orthorhombic Li2Ge in Cmcm, #63
functional: DFT (r2SCAN)
density: 3.14 g/cm³
E_coh: 2.67 eV/atom
DOS(EF): 0.22 per eV per atom

Heusler Zn2MgY
functional: DFT (r2SCAN)
density: 5.18 g/cm³
energy above the convex hull of competing phases: -21 meV atom⁻¹
E_coh: 2.55 eV/atom
DOS(EF): 0.31 per eV per atom

Sm2Zr2O7 in Fd-3m
functional: DFT (r2SCAN)
density: 6.60 g/cm³
energy above the convex hull of competing phases: -1 meV atom⁻¹
lab value: density = 6490 kg/m³

tetragonal InAgPt2 in I4/mmm, #139
functional: DFT (r2SCAN)
density: 15.25 g/cm³
E_coh: 4.53 eV/atom
DOS(EF): 0.265 per eV per atom

orthorhombic LuGeF7 in P212121, #19
functional: DFT (r2SCAN)
density: 5.52 g/cm³
energy above the convex hull of competing phases: 7 meV atom⁻¹
E_coh: 4.99 eV/atom

orthorhombic lithium hydrosulfide (LiSH) in Ama2, #40
functional: r2SCAN+rVV10
density: 1.44 g/cm³
energy above the convex hull of competing phases: -27 meV atom⁻¹
E_coh: 3.21 eV/atom
lab value: LiSH (P42/mmc): density = 1.38 g/cm³

RuSn2 in Fm-3m
functional: DFT (PBE)
density: 8.56 g/cm³
energy above the convex hull of competing phases: 147 meV atom⁻¹
E_coh: 4.39 eV/atom
DOS(EF): 0.90 per eV per atom

trigonal PdRaH2 in P3121, #152
functional: DFT (r2SCAN)
density: 7.88 g/cm³
E_coh: 3.08 eV/atom